Formula; Space group; System; Theory; Remark; ΔE_sub [eV]
Co7Al12; P-1, triclinic; Ge replacing Al (Ge_Al) (site 4 of 6), 1 in 24; rev-vdW-DF2; doubtful: it includes the strain energy of another functional's geometry; 0.38
ScRhIn5; P4/mmm, tetragonal; Nb replacing Sc (Nb_Sc), 1 in 4; AM05; doubtful: it includes the strain energy of another functional's geometry; 2.13
Hf5Ge3; P63/mcm, hexagonal; Sb replacing Ge (Sb_Ge), 1 in 12; r²SCAN; -; 0.75
Mg2HfIn; P4/mmm, tetragonal; Ge replacing In (Ge_In), 1 in 8; r²SCAN; -; -0.24
Sc2RhPd; P4/mmm, tetragonal; Li replacing Pd (Li_Pd), 1 in 8; GGA-PBEsol; -; 1.68
YMnRuC2; I-4m2, tetragonal; Mo replacing Ru (Mo_Ru), 1 in 5; r²SCAN; doubtful: it relaxed to a cell whose proportions differ from the given one's by over 8%; 0.20
TiNb3CN3; Pm-3m, cubic; S replacing C (S_C), 1 in 4; r2SCAN+SOC; doubtful: it includes the strain energy of another functional's geometry; 1.17
In3SbTe6; P21/m, monoclinic; Pb replacing Sb (Pb_Sb), 1 in 4; rVV10; -; -0.60
Sc6Al2CN; I4/mmm, tetragonal; Co replacing Al (Co_Al), 1 in 6; HSE; doubtful: it includes the strain energy of another functional's geometry; 1.39
NbRu2Al; Fm-3m; V substituting for Al, 1 in 8; GGA-PBEsol; -; 1.77
TaCo3; P63/mmc, hexagonal; Rh replacing Co (Rh_Co), 1 in 18; r²SCAN; -; -0.49
hexagonal MoTe2; -; Hf replacing Mo (Hf_Mo), 1 in 8; HSE; doubtful: it includes the strain energy of another functional's geometry; -0.45
chalcopyrite CuAlS2; -; Mo replacing Al (Mo_Al), 1 in 8; HSE; doubtful: it includes the strain energy of another functional's geometry; 3.37
SnS2; I41/amd, tetragonal; Ca replacing Sn (Ca_Sn), 1 in 8; vdW-DF3-opt1; -; -0.71
CdZn3Se4; Pmm2; In substituting for Zn (site 2 of 2), 1 in 12; r2SCAN+D3(BJ); -; 1.50
AgIBr2; C2/m, monoclinic; Cd replacing Ag (Cd_Ag), 1 in 8; PBEsol+D3(BJ); -; -1.02